Simulation summary

* InGaZnO$_4$ with an amorphous structure, Ga atom (bonded to 5 O; 3.49 Å from the defect) at interstitial H (charge -1; as H on metal; nearest metals Zn at 1.7 Å, Zn at 1.8 Å, Ga at 3.0 Å, Ga at 3.0 Å and Zn at 3.2 Å): LAK on r2SCAN geometries (remark: such values missed their lab check; a learned potential made the glass; usually not the lowest form at this charge) quadrupole coupling C_Q of ⁷¹Ga 12.8 MHz